Calculated properties

Pb6SiO8 in F-43m; B3LYP; calculated smallest direct gap: 3.872 eV